Calculated properties

crystal & symmetry & case & theory & remark & result \\
\hline
fluorinated β-Ga2O3(010), with 11.6 F per nm² & - & ligand transfer F* + NbCl5 → Cl* + NbFCl4, which hands Cl to a top Ga atom (originally bonded to 3 F and 2 O), 1.37 nm² cell & HSE06-D3(BJ)//r2SCAN+rVV10 & not checked against measurements; the ligand ends on another atom; the surface is metastable, as it has a lower form & reaction energy from the separated reactants to the separated products -0.58 eV; product desorption energy 0.95 eV \\
aluminium antimonide & #216 & intrinsic stacking fault on (111), 2% biaxial compressive strain in the plane, periodic repeat of 50 Å & HSE06 on r2SCAN geometries & not checked against measurements & calculated bandgap of the fault-free crystal 1.582 eV \\